a-SiC:H with 42 at.% H (modeled as Si40C44H60), reaction Si-CH3 + H2S → Si-SH + CH4 of one molecule with one Si-CH3 bond, one representative 1.89 Å Si–C bond, attacked Si bonded to 4 C, leaving C bonded to 3 H and 1 Si at 111°, 111° and 112° to the bond, molecule beside it, before reaction
functional: r2SCAN+rVV10
remark: the glass is a bond-switching model
Si(attacked)–C(leaving) distance: 1.88 Å
distance between the attacked Si and the S of the molecule: 4.02 Å
internuclear distance r from the transferred H to the S of the attacking molecule: 1.34 Å
interatomic distance between the departing C and the migrating H: 2.79 Å